SbSeI [P63mc] by DFT (LDA) => hole effective mass mh* harmonically averaged over directions 0.655 m₀
tetragonal AlGaP₂ [P4̄m2, no. 115], +4.5% shear strain between [100] and [001] by GFN1-xTB (tight binding) => E_strain 6.689 meV per atom, shear stress σs 2.207 GPa